{"formula": "FePd2Au2", "sg": "I4/mmm", "xc": "r²SCAN", "L*": 82, "a*": 3, "b* coordinate in CIELAB colour space": 4, "chroma C*": 5}
{"formula": "ordered Mg1.5Zn3.5Ga", "sg": "R-3m", "xc": "r²SCAN", "L*": 91, "a*": 0.00, "b* coordinate in CIELAB colour space": -2, "chroma C*": 2}
{"formula": "LaMgZn2Si2", "sg": "P-3m1", "xc": "r²SCAN", "L*": 77, "a*": 4, "b* coordinate in CIELAB colour space": -2, "chroma C*": 5}
{"formula": "Rh5Pt3", "sg": "P4/mmm", "xc": "r²SCAN", "L*": 92, "a*": -1, "b* coordinate in CIELAB colour space": 3, "chroma C*": 3}
{"formula": "Y3Mg3CuZn2", "sg": "P-62m", "xc": "r²SCAN", "L*": 85, "a*": 1, "b* coordinate in CIELAB colour space": 9, "chroma C*": 9}
{"formula": "CaY2Te3", "sg": "P-3m1", "xc": "r2SCAN+rVV10", "L*": 47, "a*": 18, "b* coordinate in CIELAB colour space": 4, "chroma C*": 19}
{"formula": "TaRhGa", "sg": "P-62m", "xc": "r²SCAN", "L*": 79, "a*": 0.00, "b* coordinate in CIELAB colour space": 0.00, "chroma C*": 0.00}
{"formula": "Zr4InGeN2", "sg": "P-6m2", "xc": "r²SCAN", "L*": 78, "a*": 1, "b* coordinate in CIELAB colour space": 0.00, "chroma C*": 1}